Calculated properties

a collision-limit estimate on CCSD(T)//PBE0-D3(BJ) run on the gas-phase reaction CuCp(PMe3) → CuCp + PMe3 (remark: not checked against measurements) finished: upper-limit estimate of log10(k∞ / s⁻¹) at T = 200 °C = -6.9, upper-limit estimate of log10(k∞ / s⁻¹) at T = 300 °C = -2.4, upper-limit estimate of log10(k∞ / s⁻¹) at T = 400 °C = 0.7
r²SCAN+rVV10 run on Ru_5 on single-layer WS2, minimum-energy piled-up or vertical arrangement finished: shortest Ru-Ru distance in the cluster = 2.25 Å, shortest adsorbate–S(surface) distance = 2.18 Å, Bader net charge on the supported cluster (positive = electron-deficient) = 0.81 e, cluster-projected net spin moment, Hirshfeld scheme = 5.4 μ_B, metal–support adhesion energy of the whole cluster, with the free cluster held in its adsorbed shape (positive if bound) = 5.89 eV
r²SCAN on r²SCAN+rVV10 geometries run on (0001) face of beta-Si3N4 bearing 6.0 NH2 and 6.0 NH species per square nanometre, adsorbed product of the step N-SiH2Cl* + H → N-SiHCl* + H2 (earlier: SiH2Cl2 binds at N-H and loses Cl as HCl), areal coverage of 0.67 per square nanometer (remark: the product may have lower forms) finished: vacuum level with the adsorbate relative to that of the adsorbate-free surface = 0.56 eV
scalar-relativistic r²SCAN run on Si + Sr system (two neutral atoms in free space), lowest state found, V(r)/(Z_1Z_2e²/4πε_0r) (remark: not checked against measurements) finished: φ(r = 0.5 Å) = 0.0712, φ(r = 0.6 Å) = 0.0481, φ(r = 0.7 Å) = 0.0341, φ(r = 0.8 Å) = 0.0254, φ(r = 0.9 Å) = 0.0195, φ(r = 1 Å) = 0.0150